Calculated properties

OH-terminated amorphous Al2O3 (7.2 OH nm⁻²), bis(cyclopentadienyl)dihydridomolybdenum adsorbed on a full inhibitor layer of aniline (bound by aniline + OH* → C6H6N* + H2O; 4.5 per nm²), less one molecule per cell,, 1.11 nm² cell by HSE06-D3(BJ)//r²SCAN+rVV10 (remark: not checked against measurements; one patch of a glass that a learned potential made; the slab has a lower form) => molecular ΔE_ads (negative for binding) -0.76 eV
bare (110) face of tungsten, tetrakis(dimethylamido)hafnium adsorbed on a full inhibitor layer of N,N-dimethylaniline (bound by PhNMe2 → C8H10N* + ½ H2; 2.0 per nm²), less one molecule per cell,, 1.48 nm² cell by rev-vdW-DF2//r²SCAN+rVV10 (remark: not checked against measurements) => molecular ΔE_ads (negative for binding) -0.79 eV
methylated amorphous SiO2 (a model of SiOCH), with 2.8 Si-CH3 and 1.4 OH per nm², Mo(C6H6)2 adsorbed, 1.45 nm² cell by optB88-vdW//r²SCAN+rVV10 (remark: not checked against measurements; a structure isn't fully relaxed; one patch of a glass that a learned potential made; the slab may have a lower form) => molecular ΔE_ads (negative for binding) -0.88 eV
bare (110) face of molybdenum, tetrakis(dimethylamido)hafnium adsorbed on a full inhibitor layer of acetic acid (bound by AcOH → C2H3O* + O* + ½ H2; 3.9 per nm²), 1.54 nm² cell by r²SCAN+rVV10 (remark: not checked against measurements) => molecular ΔE_ads (negative for binding) -0.94 eV
Cu2O(100) slab with 5.6 bridge-bonded OH per nm² (native Cu oxide model), HfCl4 adsorbed on a full inhibitor layer of aniline (bound by aniline + OH* → C6H6N* + H2O; 4.2 per nm²), 1.43 nm² cell by HSE06-D3(BJ)//r²SCAN+rVV10 (remark: not checked against measurements; the adsorbed precursor has a lower state, perhaps behind a barrier) => molecular ΔE_ads (negative for binding) -0.55 eV
pristine (100) surface of TiN, (1-ethyl-1,4-cyclohexadiene)(ethylbenzene)ruthenium adsorbed on a full inhibitor layer of bis(dimethylamino)dimethylsilane (bound by SiMe2(NMe2)2 → SiC4H12N* + C2H6N*; 1.1 per nm²), less one molecule per cell,, 1.78 nm² cell by rev-vdW-DF2//r²SCAN+rVV10 (remark: not checked against measurements) => molecular ΔE_ads (negative for binding) -0.98 eV
bare (111) face of copper, HfCl4 adsorbed on a full inhibitor layer of acetylacetone (enol) (bound by Hacac → C5H7O2* + ½ H2; 2.7 per nm²), 1.48 nm² cell by r²SCAN+rVV10 (remark: not checked against measurements; the inhibitors move aside, over an unknown barrier) => molecular ΔE_ads (negative for binding) -2.15 eV
amorphous Si3N4 with 4.3 NH2 and 4.3 NH per nm², HfCl4 adsorbed on a full inhibitor layer of pivalic acid (bound by tBuCOOH + NH2* → C5H9O2* + NH3; 3.4 per nm²), 1.16 nm² cell by rev-vdW-DF2//r²SCAN+rVV10 (remark: not checked against measurements; one patch of a glass that a learned potential made; the slab has a lower form) => molecular ΔE_ads (negative for binding) -0.33 eV
bare (0001) face of ruthenium, RuO4 adsorbed on a full inhibitor layer of iodoethane (bound by EtI → C2H4* + I* + ½ H2; 2.5 per nm²), less one molecule per cell,, 1.57 nm² cell by rev-vdW-DF2//r²SCAN+rVV10 (remark: not checked against measurements) => molecular ΔE_ads (negative for binding) -4.07 eV
Si(100) (2×1) reconstructed surface with every dimer atom capped by one H, (1-ethyl-1,4-cyclohexadiene)(ethylbenzene)ruthenium adsorbed, 1.18 nm² cell by r²SCAN+rVV10 (remark: not checked against measurements) => molecular ΔE_ads (negative for binding) -0.64 eV
OH-terminated amorphous HfO2 (6.7 OH nm⁻²), methanesulfonic acid adsorbed, 1.19 nm² cell by r²SCAN+rVV10 (remark: not checked against measurements; one patch of a glass that a learned potential made) => molecular ΔE_ads (negative for binding) -1.21 eV
OH-terminated amorphous TiO2 (4.1 OH nm⁻²), bis(ethylcyclopentadienyl)ruthenium adsorbed on a full inhibitor layer of acetylacetone (enol) (bound by Hacac + OH* → C5H7O2* + H2O; 2.0 per nm²), less one molecule per cell,, 1.46 nm² cell by rev-vdW-DF2//r²SCAN+rVV10 (remark: not checked against measurements; one patch of a glass that a learned potential made) => molecular ΔE_ads (negative for binding) -0.86 eV